Simulation summary

formula, space group, theory, result
BaCu₂S₂, Fddd, DFT (r2SCAN), barium 5p occupation number per atom 6.0; DOS-weighted average of E − E_VBM over occupied Ba 5p states -13.81 eV; copper 3d occupation number per atom 9.8; DOS-weighted average of E − E_VBM over occupied Cu 3d states -2.32 eV; sulfur 3p occupation number per atom 5.2; DOS-weighted average of E − E_VBM over occupied S 3p states -4.03 eV
Lu5Ru2O12, C2/m, DFT (r2SCAN), oxygen 2p occupation number per atom 4.9; DOS-weighted average of E − E_VBM over occupied O 2p states -3.52 eV
Ca₅SbP₂, I4/mcm, r2SCAN+rVV10, antimony 5s occupation number per atom 1.8; DOS-weighted average of E − E_VBM over occupied Sb 5s states -8.97 eV; antimony 5p occupation number per atom 4.9; DOS-weighted average of E − E_VBM over occupied Sb 5p states -2.10 eV; phosphorus 3p occupation number per atom 5.0; DOS-weighted average of E − E_VBM over occupied P 3p states -2.18 eV
C₁₀H₇ClN₂, P2₁/c, r2SCAN+rVV10, chlorine 3p occupation number per atom 5.1; DOS-weighted average of E − E_VBM over occupied Cl 3p states -3.76 eV